{"compound": "a shorted capacitor of polar (Pca21) Hf0.5Zr0.5O2 (111) between Ru(0001) electrodes", "system": "10 cation planes thick, ordered alloy, hcp Ru strained to fit the film, abrupt single-domain model, polarization counted from cubic fluorite, at the interface that the polarization points away from", "method": "r2SCAN+rVV10", "remark": "not checked against measurements", "distance from the film's outermost cations to the electrode's first plane [Å]": 2.89, "buckling of the electrode's first plane [Å]": 0.15, "Bader charge of the nearer half of the electrode [e/nm²]": 1.32, "mean Bader charge of the film's outermost O [e]": -1.24, "greatest height of the film's O beyond its outermost cations [Å]": 0.98}
{"compound": "gas-phase reaction InCl2(NHMe) → InHCl2 + HN=CH2", "method": "PBE0-D3(BJ)", "remark": "not checked against measurements", "activation enthalpy at 298 K (one step) [kJ/mol]": 162.0, "activation entropy at 298 K and 1 bar (one step) [J/(mol K)]": -13}
{"compound": "SrF2(111)", "system": "reaction SrH* + F* + SiH4(g) → SrH2* + SiH3F(g) at a top Sr atom (originally bonded to 7 F), 1.29 nm² cell", "method": "r2SCAN+rVV10", "remark": "not checked against measurements", "reaction energy of the ligand's uptake [eV]": 1.37}
{"compound": "bare Ru(0001) slab", "system": "reaction [C4H7O]* + Hf(NEtMe)4 → NEtMe* + [C4H7O]Hf(NEtMe)3* (Hf(NEtMe)4 = tetrakis(ethylmethylamido)hafnium) at a full inhibitor layer of butanal (bound by butanal → C4H7O* + ½ H2; 3.8 per nm²), 1.57 nm² cell", "method": "rev-vdW-DF2//r2SCAN+rVV10", "remark": "not checked against measurements; from a constrained structure, not a true saddle", "transition-state energy (relative to the separated reactants) [eV]": 1.47, "activation barrier (from the adsorbed state) [eV]": 2.15}
{"compound": "beta-Ga₂O₃", "space_group": "C2/m", "system": "C on the O site adjacent to an O-site vacancy, in its lowest form at each charge", "method": "HSE06", "remark": "not checked against measurements", "lowest principal value of the elastic dipole (positive if it expands the crystal) (charge 0) [eV]": 10.0, "middle principal value of the elastic dipole (positive if it expands the crystal) (charge 0) [eV]": 10.5, "highest principal value of the elastic dipole (positive if it expands the crystal) (charge 0) [eV]": 13.7}
{"compound": "the C2/m CuAl(010) / 7.4 Cl atoms per nm² / C2/m CuAl(010) junction", "system": "listed from the bottom up, close-packed rows parallel", "method": "PBEsol + Landauer transport", "remark": "the same calculation in r2SCAN missed its lab check on sharp joins of pure metals; an idealized interface; a lower structure may exist", "specific resistance [fΩ m²]": 18.7, "mean electron reflection probability [%]": 92.2, "Landauer conductance per area [×10¹⁵ S/m²]": 0.04945}
{"compound": "gas-phase reaction W(O)HF3 → WOF2 + HF", "method": "ωB97M-V//PBE0-D3(BJ)", "remark": "not checked against measurements", "reaction enthalpy at 298 K [kJ/mol]": 181.9, "Gibbs energy of reaction at 298 K and 1 bar [kJ/mol]": 138, "Gibbs energy of reaction at 500 K and 1 bar [kJ/mol]": 108, "Gibbs energy of reaction at 700 K and 1 bar [kJ/mol]": 78}
{"compound": "rock salt Ga0.75Sc0.25N with La on 4.17% of the cation sites", "system": "stress-free, one quasi-random Ga34Sc12La2N48 cell", "method": "LDA", "remark": "not checked against measurements", "lattice constant a [Å]": 4.389}
{"compound": "clean amorphous InGaZnO₄", "system": "surface Ga atom (bonded to 3 O, and to O of the adsorbate; 2.0 Å below the adsorbate-free surface's top heavy atom) beside reacted MoO2Cl2 (split into ClMoO2 (on Ga and O) and Cl (on Zn)), coverage 0.86 per nm²", "method": "PBEsol ΔSCF on r2SCAN+rVV10 geometries", "remark": "its lab check passed, but had no case like this; one small patch, and a learned potential made the glass; its calibration, in a metal, may not carry over; other products may be lower", "core-level Ga 2p3/2 binding energy (from the vacuum level of the adsorbate-free surface, calibrated to one measured line) [eV]": 1123.38}
{"compound": "HfAl₃", "space_group": "I4/mmm", "system": "V_AlV_Hf, D022 structure", "method": "r2SCAN", "remark": "this method missed its lab check on diffusion in compounds; a lower path may exist", "migration barrier (along c) [eV]": 2.43, "activation energy of diffusion, formation plus migration (along c, stoichiometric crystal at 300 °C) [eV]": 6.37}
{"compound": "two-atom system of uncharged Ca and Rb in free space", "system": "lowest electronic state found, relative to the separate atoms", "method": "scalar-relativistic Hartree-Fock", "remark": "not checked against measurements", "interaction energy (1.2 Å apart) [eV]": 75.73, "interaction energy (1.3 Å apart) [eV]": 54.87, "interaction energy (1.4 Å apart) [eV]": 40.19, "interaction energy (1.5 Å apart) [eV]": 29.81, "interaction energy (1.6 Å apart) [eV]": 22.27, "interaction energy (1.8 Å apart) [eV]": 12.85}
{"compound": "reaction Mo(PhEt)* → Mo(cyclo[C(CHCH3)CHCHCHCHCH])* + H* on Mo(111)", "system": "PhEt: ethylbenzene", "method": "harmonic transition-state theory on RPBE//rev-vdW-DF2", "log10 of the forward rate constant in s⁻¹ (200 °C)": 3.2, "log10 of the forward rate constant in s⁻¹ (300 °C)": 4.7, "log10 of the forward rate constant in s⁻¹ (400 °C)": 5.8, "log10 of the backward rate constant in s⁻¹ (300 °C, per site at unit coverages)": 3.7}
{"compound": "AlPtHf", "space_group": "P6̄2m", "system": "r2SCAN structure", "method": "LAK + Boltzmann transport with a constant mean free path", "remark": "not checked against measurements", "transverse orbital magnetoresistance Δρ/ρ (averaged over three axes, with field times mean free path at 100 T nm) [%]": 0.87, "transverse orbital magnetoresistance Δρ/ρ (averaged over three axes, with field times mean free path at 1000 T nm) [%]": 27, "longitudinal orbital magnetoresistance Δρ/ρ (averaged over three axes, with field times mean free path at 100 T nm) [%]": 0.41, "longitudinal orbital magnetoresistance Δρ/ρ (averaged over three axes, with field times mean free path at 1000 T nm) [%]": 10}
{"compound": "(0001) surface of β-Si₃N₄ with 6.0 OH and 6.0 NH groups per square nanometre", "system": "reaction N-H* + Mo(NMe2)4 → N-Mo(NMe2)3* + HNMe2 (Mo(NMe2)4 = tetrakis(dimethylamido)molybdenum), 1.50 nm² cell", "method": "ωB97M-V//r2SCAN+rVV10", "remark": "not checked against measurements; other bonds change too; the product isn't quite the equation's; the slab has a lower form", "reaction energy (from the separated reactants to the separated products) [eV]": -0.22}
{"compound": "the gas-phase dissociation YI2(OH)⁺ (rearranged) → YI(OH)⁺ + I", "method": "ωB97M-V//ωB97X-D3(BJ)", "remark": "not checked against measurements", "dissociation energy at 0 K [eV]": 1.21}
{"compound": "β-Ga2O3 (C2/m) with S on 2.78% of the O sites (1.6×10²¹ cm⁻³)", "system": "periodic array of neutral dopants, site beside 3 Ga (1 of them tetrahedral), at the undoped r2SCAN lattice, no spin-orbit coupling", "method": "TASK on r2SCAN geometries", "remark": "not checked against measurements", "dopant scattering potential for electrons (rms matrix element times cell volume, between states 0.67 Å⁻¹ apart and 1.21 eV from the band edge) [eV Å³]": 16}
{"compound": "Al3V", "space_group": "I4/mmm", "system": "interstitial O, D022 structure", "method": "RPBE + defect scattering theory", "remark": "not checked against measurements; only the initial slope, as a whole at.% may add far less", "residual resistivity in the dilute limit (averaged over directions) [μΩ cm per at.%]": 32.7}
{"compound": "non-crystalline In–Ga–Zn oxide with [In]:[Ga]:[Zn] = 2:1:2", "system": "O atom (bonded to 1 In and 3 Zn at 1.91 to 2.22 Å), defect-free, quenched sample 1", "method": "r2SCAN", "remark": "such values missed their lab check; a learned potential made the glass", "quadrupole coupling C_Q of ¹⁷O [MHz]": 1.76, "field-gradient asymmetry η": 0.69}
{"compound": "IrHCl₂* + H* -> IrCl₂* + H₂* on Ir (111)", "method": "rev-vdW-DF2", "remark": "this method puts whole depositions too far uphill; a bond is so stretched that an adsorbate may be little more than its pieces", "reaction energy (each species adsorbed separately) [eV]": 1.08}
{"compound": "diamond cubic Si", "system": "Cr interstitial defect, charge +1, 5 unpaired electrons, no free-carrier scattering", "method": "PBEsol (partly with r2SCAN force constants) + T-matrix and Boltzmann transport", "remark": "the same calculation in r2SCAN missed its lab check on dopants that give free carriers; leaves out scattering by the defect's spin or reorientation", "lattice thermal conductivity at 300 K (1e17 defects/cm³) [W/(m K)]": 131, "lattice thermal conductivity at 300 K (1e18 defects/cm³) [W/(m K)]": 129, "lattice thermal conductivity at 300 K (1e19 defects/cm³) [W/(m K)]": 116, "lattice thermal conductivity at 300 K (1e20 defects/cm³) [W/(m K)]": 75.3, "lattice thermal conductivity at 300 K (1e21 defects/cm³) [W/(m K)]": 32.2}
{"compound": "Mg-doped polar orthorhombic ZrO₂ (Pca2₁) with Mg on 3.12% of cation sites and charge-compensating vacancies on 1.56% of O sites", "system": "(001) film at -3% biaxial strain, one quasi-random Zr31MgO63 cell, single domain, axis 1 the long one and 3 along the polarization as counted from fluorite", "method": "LDA", "remark": "not checked against measurements; functionals disagree widely", "piezoelectric constant e33 [C/m²]": -0.52}
{"compound": "Si–Si bond rupture in aqueous medium with F⁻ as the etching species (silicon represented by the cluster Si(SiH₃)F₂–SiH₃)", "system": "3 further explicit waters, etchant at 1 mol/L, associative path", "method": "DLPNO-CCSD(T)/CBS//B3LYP-D4 plus ωB97M-V/SMD solvation", "remark": "this method missed its lab check; no saddle was found, so a constrained structure stands in for it", "Gibbs energy of the second transition state relative to the separated reactants (Si-Si breaks, 25 °C) [kJ/mol]": 52.8}
{"compound": "180° ferroelectric domain wall lying in the (101̄0) plane of wurtzite Al₀.₆₆₇Ca₀.₁₆₇Si₀.₁₆₇N", "system": "the zigzag inversion boundary IDB*, one random arrangement of 216 sites", "method": "HSE06 on r2SCAN+rVV10 geometries", "remark": "not checked against measurements; a lower form on the path isn't counted", "wall energy [mJ/m²]": 150, "mean barrier for the wall to move one step, held flat [mJ/m²]": 505}
{"compound": "a-SiO₂ slab with 4.1 surface OH per nm²", "system": "reaction O-H* + Hf(MeCp)2Me(OMe) → O-Hf(MeCp)2(OMe)* + CH4 (Hf(MeCp)2Me(OMe) = methoxo(methyl)bis(methylcyclopentadienyl)hafnium) at a full inhibitor layer of bis(dimethylamino)dimethylsilane (bound by SiMe2(NMe2)2 + H* → SiC4H12N* + C2H7N; 2.1 per nm²), less one molecule per cell,, 1.45 nm² cell", "method": "ωB97M-V//r2SCAN+rVV10", "remark": "not checked against measurements; one patch of a glass that a learned potential made; the reference layer relaxed to a lower form; the slab has a lower form", "transition-state energy (relative to the separated reactants) [eV]": 0.06, "activation barrier (from the adsorbed state) [eV]": 1.11, "shift of the transition-state energy by the inhibitor (inhibited less uninhibited surface, each at its best site) [eV]": 0.67, "reaction energy (from the separated reactants to the adsorbed products) [eV]": -2.42, "reaction energy (from the separated reactants to the separated products) [eV]": -2.30}